First-principles data

formula  symmetry  system  functional  remark  result
L12 FeNi3  Pm-3m  Zn at the Ni position (ZnNi), 1 in 24  DFT-PBE  -  density of electronic states g(E) within roughly 0.4 eV on either side of the Fermi level 0.891 states/eV per atom; spin polarization P close to the Fermi level -59.74 %; maximum local spin moment 2.907 μ_B
trigonal Mo3NbCN3  P3m1  -  DFT-PBEsol  -  density of electronic states g(E) within roughly 0.4 eV on either side of the Fermi level 0.370 states/eV per atom
Nb5C2N3  P-6m2  neutral Nb vacancy (next to 6 C), 40-atom cell  DFT-PBE  -  density of electronic states g(E) within roughly 0.4 eV on either side of the Fermi level 0.352 states/eV per atom
rhombohedral AgMg  R-3m  -  DFT (LDA)  -  density of electronic states g(E) within roughly 0.4 eV on either side of the Fermi level 0.312 states/eV per atom
hexagonal Al3InC3  P-6m2  N at the C position (NC) (4-fold site), 16.7% N  DFT-PBEsol  -  density of electronic states g(E) within roughly 0.4 eV on either side of the Fermi level 0.237 states/eV per atom
hexagonal close-packed Zn  -  (10-10) face, 9.2 Å film  DFT-PBEsol  -  density of electronic states g(E) within roughly 0.4 eV on either side of the Fermi level 0.275 states/eV per atom
trigonal ordered Sn0.5Ge0.5Se2  P-3m1  -  DFT (LDA)  doubtful  density of electronic states g(E) within roughly 0.4 eV on either side of the Fermi level 0.278 states/eV per atom
orthorhombic Hf2CSi  Imm2  -  SCAN  -  density of electronic states g(E) within roughly 0.4 eV on either side of the Fermi level 0.625 states/eV per atom
cubic ReHgO3  Pm-3m  In at the Re position (InRe), 1 in 8  r2SCAN+D3(BJ)+SOC  -  density of electronic states g(E) within roughly 0.4 eV on either side of the Fermi level 0.501 states/eV per atom
GaCuO2  -  two-dimensional structure  DFT (LDA)  -  density of electronic states g(E) within roughly 0.4 eV on either side of the Fermi level 0.286 states/eV per atom
hexagonal Mn2P  P-62m  B at the P position (BP) (site 1 of 2), 16.7% B  DFT (LDA)  -  density of electronic states g(E) within roughly 0.4 eV on either side of the Fermi level 1.015 states/eV per atom; spin polarization P close to the Fermi level 15.73 %; total spin magnetic moment of the cell 17.68 μ_B; maximum local spin moment 2.252 μ_B
CrTa3Te4Se4  -  two-dimensional structure  PW91  not the ground state  density of electronic states g(E) within roughly 0.4 eV on either side of the Fermi level 0.467 states/eV per atom; spin polarization P close to the Fermi level 18.33 %; maximum local spin moment 2.376 μ_B